First-principles data

| compound | space group | method | result |
|---|---|---|---|
| congolite (Fe3B7O13Cl) | - | r²SCAN+rVV10 | largest spin moment on one atom 3.498 μB |
| TiWCr2N2 | P4mm, no. 99 | PBEsol+DMFT | largest lasting moment of a d shell in the paramagnet 0.255 μB; largest instantaneous moment of a d shell 1.982 μB; mass enhancement of the quasiparticles 1.233 |